Computed values

formula	system	functional	remark	result
gaseous MnO2Cl	name: chlorodioxomanganese	CCSD(T)//ωB97X-D3(BJ)	not checked against measurements; a ground state's spin is unsure; spin-contaminated	vertical IP 11.53 eV; IP_ad 11.31 eV; vertical electron affinity EA_v 2.92 eV
gaseous Al(NEt2)2	name: bis(diethylamido)aluminium	ωB97M-V//ωB97X-D3(BJ)	not checked against measurements	vertical IP 6.67 eV; IP_ad 5.31 eV; vertical electron affinity EA_v 0.71 eV; adiabatic electron affinity (EA_a) 1.31 eV; first VDE of the corresponding monoanion 1.62 eV
gaseous Mo(C2H4)(CO)2	name: dicarbonyl(ethylene)molybdenum	PBE0-D3(BJ)//ωB97X-D3(BJ)	not checked against measurements	vertical IP 7.44 eV; vertical electron affinity EA_v 0.96 eV; adiabatic electron affinity (EA_a) 1.06 eV; first VDE of the corresponding monoanion 1.75 eV
gaseous SiF3(OiPr)	name: trifluoro(isopropoxy)silane	B2GP-PLYP-D3(BJ)//ωB97X-D3(BJ)	not checked against measurements	vertical IP 11.60 eV; IP_ad 10.44 eV